Computed values

r2SCAN+rVV10 gives initially bare GaAs(110), after adsorbing 5.9 Br per nm² (1.35 nm² cell) (remark: a rebuilt layer, which a real surface needn't reach; from a provisional projection) a bond-averaged ICOHP before surface treatment for the retained back bonds to arsenic of a raised surface gallium atom binding 2 added Br of -5.55 eV and an average ICOHP of the intact Ga–As back bonds after modification for a lifted surface Ga atom bonded to 2 added Br of -4.69 eV.

r2SCAN+rVV10 gives the band of the rock of CH3 bonded to N (the 3rd highest in wavenumber of 4 such; 2 modes per cell) at the reacting site after the step O-H* + SiMe2(NMe2)2 → O-SiMe(NMe2)2* + CH4 on SiO2(101) (α-cristobalite, 4.9 single silanols/nm²) (1.6 nm² cell) (remark: not checked against measurements; the product may have lower forms) an IR intensity per cell with the field normal to the surface of 11 km/mol.

optB88-vdW//rev-vdW-DF2 gives Cu(acac)2 adsorbed on Al-terminated θ-CuAl2(001) precovered with 3.8 CH3 per nm² (1.83 nm² cell, acac: acetylacetonate) (remark: the same calculation in rev-vdW-DF2 missed its lab check on clean surfaces; the surface itself rearranges; an adsorbed state may be short-lived; it may split as it lands; the search may have missed a lower arrangement of the layer; the clean surface was searched harder than the layer) a coverage-induced change in adsorption energy from the clean surface (positive if weaker) of 0.12 eV.

hybrid DFT (HSE06) predicts that a nearest-neighbor Zr_La–F_O pair in A-lanthanum(III) oxide (in its lowest form at each charge) (remark: not checked against measurements) has a V_rel (q = +2, EF = VBM) of -1.7 Å3, a relaxation volume ΔV_rel of the +2 charge state, Fermi energy at the conduction band edge of 0.0 Å3, a sensitivity of the defect formation energy to biaxial tensile strain in the (001) plane, charge state +2, electron chemical potential at the VBM of 90 meV/%, a strain derivative of the defect formation energy for uniaxial stress along [100] (tensile strain positive), charge state +2, EF at the VBM, minimum over defect orientations of -22 meV/% and an upper limit over orientations of the formation energy vs. tensile strain slope, uniaxial stress along [100], charge +2, Fermi energy at the valence band edge of 40 meV/%.

PBEsol on HSE06 geometries gives Pt on Si's site next to interstitial Li in diamond cubic Si in Fd-3m (charge 0, spin 1/2, about C1 symmetry, nucleus: Si with 4 Si at 2.35 to 2.36 Å, 3.86 Å from the atom with the most spin, mean of 2 alike) (remark: the ground state is unsure) a Voronoi spin population of the atom of 0.030 electrons.

optB88-vdW//rev-vdW-DF2 predicts that bond scission in RhCl(CO)2* to give RhCl(CO)* and CO* on Rh(211) with a pre-existing NH adlayer of density 7.5 nm⁻² (1.07 nm² cell) (remark: the same calculation in rev-vdW-DF2 missed its lab check on clean surfaces' barriers; the layer rearranges into a higher form than its reference, and a lower one may exist) has an ETS relative to the gas-phase reactant of -2.89 eV and a ΔΔE_TS (covered − clean, each vs. gas phase) of 1.38 eV.

one-shot HSE06 on r2SCAN+rVV10 orbitals and geometries gives a wurtzite ZnO (10-10) slab model (space group P63mc, 6 cation layers, no substrate) (2×1 cell, bare, doped with 1 In for Zn and 1 N for O per 34 Å² cell, dopants in the middle layers) (remark: not checked against measurements) a solution energy (taking up bixbyite In2O3 and NH3 and giving off wurtzite ZnO and H2O) of 1.982 eV per In.

r2SCAN ΔSCF on r2SCAN+rVV10 geometries predicts that an O atom (bonded to N, and to Ga of the surface) of intact adsorbed N2O on pristine GaN(10-10) (coverage 1.01 per nm²) (remark: not checked against measurements) has a ΔBE(O 1s) vs. O bonded to N in N2O(g) of -5.41 eV, an O 1s binding-energy shift excluding final-state relaxation, relative to O bound to N in gaseous N2O of -2.18 eV and a final-state effect on the O 1s core-electron binding energy shift from O bonded to N in gaseous N2O of -3.23 eV.